First-principles data

* CrB-type HfAl: DFT (r2SCAN) theoretical density 9.09 g/cc, decomposition energy (negative if stable) 20 meV per atom, atomization energy per atom 5.43 eV/atom, DOS(EF) 0.51 per eV per atom [observed: density 8.97 g/cm³ (Bf type, powder, directly measured density)]